First-principles data

At the PBE level, rock salt titanium mononitride shows an enthalpy of formation of -1.75 eV/atom. Experimentally, it has a formation enthalpy of -80.5 kcal/mol (face-centred cubic).
At the LAK level, ordered Zr0.5Ti0.5N (C2/m) (remark: doubtful: it includes the strain energy of another functional's geometry) shows an enthalpy of formation of -1.76 eV/atom.